zinc blende SiGe in #216, C incorporated on the Si sublattice complexed with a vacancy on the Si sublattice, an ordered alloy, charge +1, spin 1/2, about Cs symmetry, nucleus: Ge with 1 C at 2.08 Å and 3 Si at 2.44 Å, 3.41 Å from the atom with the most spin by HSE06 (remark: sensitive to the k-mesh; the isotropic part lacks core polarization) => isotropic ⁷³Ge hyperfine constant -9.05 MHz, uniaxial part (A∥ − A_iso)/2 of the Ge-73 hyperfine tensor -1.42 MHz